DFT results

r2SCAN+rVV10 run on a-Hf₀.₃Sr₀.₃Ta₀.₂₄Nb₀.₁₆O₁.₉ (remark: a learned potential made the glass) finished: mass density (ρ) = 6.648 g/cm3, elastic modulus = 90.3 GPa, ⟨CN_cation⟩ = 6.24, mean bond distance = 2.212 Å, ΔEf = -3.33 eV per atom
r2SCAN with HSE06's shift run on a-Zn₀.₆Si₀.₂₂Sn₀.₁₈O₁.₄ (remark: a learned potential made the glass) finished: n(633 nm) = 1.870
r2SCAN with HSE06's shift run on a-Zn₀.₅₄In₀.₃₅W₀.₁₁O₁.₄ (remark: a learned potential made the glass) finished: n(633 nm) = 2.101
r2SCAN run on amorphous Si56Ca32Y12 oxide (remark: a learned potential made the glass) finished: static dielectric constant ε0 = 8.95
r2SCAN+rVV10 run on a-B₀.₆Mg₀.₂₂Zr₀.₁₈O₁.₄₈ (remark: a learned potential made the glass) finished: mass density (ρ) = 3.095 g/cm3, elastic modulus = 78.7 GPa, ⟨CN_cation⟩ = 4.21, mean bond distance = 1.776 Å, ΔEf = -2.86 eV per atom
r2SCAN+rVV10 run on a-Se₀.₆₅Si₀.₃₅ (remark: a learned potential made the glass) finished: mass density (ρ) = 3.271 g/cm3, elastic modulus = 15.0 GPa, ⟨CN⟩ = 2.70, mean bond distance = 2.295 Å, ΔEf = -0.376 eV per atom
r2SCAN with HSE06's shift run on a-Ta₀.₆₈Hf₀.₂₄Si₀.₀₈O₂.₃₄ (remark: a learned potential made the glass) finished: theoretical E_Tauc = 4.92 eV, n(633 nm) = 2.019
r2SCAN run on amorphous Fe₀.₄₅B₀.₂₁Hf₀.₂Ni₀.₁₄ alloy (remark: a learned potential made the glass) finished: mass density (ρ) = 9.774 g/cm3, ⟨CN⟩ = 11.9, mean bond distance = 2.566 Å, ΔEf = -0.126 eV per atom
r2SCAN+D3 run on a-Se₀.₄₂Ge₀.₄S₀.₁₈ (remark: a learned potential made the glass) finished: formation energy E_f = -0.196 eV per atom
r2SCAN+rVV10 run on a-C₃H₂ (1.812 g/cc) (remark: a learned potential made the glass) finished: elastic modulus = 117 GPa, ⟨CN⟩ = 3.31, mean bond distance = 1.443 Å, ΔEf = 0.133 eV per atom, p = 5.6 GPa
r2SCAN+rVV10 run on a-InSnZnOx (In:Sn:Zn = 50:29:21) (remark: a learned potential made the glass) finished: mass density (ρ) = 6.660 g/cm3, elastic modulus = 119 GPa, ⟨CN_cation⟩ = 5.45, mean bond distance = 2.103 Å, ΔEf = -1.75 eV per atom
r2SCAN with HSE06's shift run on a-Si₀.₅₅Al₀.₃₃B₀.₁₂O₁.₇₈ (remark: a learned potential made the glass) finished: theoretical E_Tauc = 6.70 eV, n(633 nm) = 1.524
r2SCAN+rVV10 run on amorphous Si85P9Ba6 oxide (remark: a learned potential made the glass) finished: mass density (ρ) = 2.404 g/cm3, elastic modulus = 56.5 GPa, ⟨CN_cation⟩ = 4.13, mean bond distance = 1.719 Å, ΔEf = -2.94 eV per atom
r2SCAN with HSE06's shift run on amorphous Si56B44 oxynitride with 11% N (remark: a learned potential made the glass) finished: theoretical E_Tauc = 5.86 eV, n(633 nm) = 1.495
r2SCAN with HSE06's shift run on a-Ge₀.₄₉Se₀.₄₁Ga₀.₁ (remark: a learned potential made the glass; this method failed a lab check: Tauc gap, between like materials) finished: theoretical E_Tauc = 0.635 eV
r2SCAN with HSE06's shift run on a-Zn₀.₃₆Mg₀.₂₇Sn₀.₂₂In₀.₁₅O₁.₂₉ (remark: a learned potential made the glass) finished: n(633 nm) = 1.992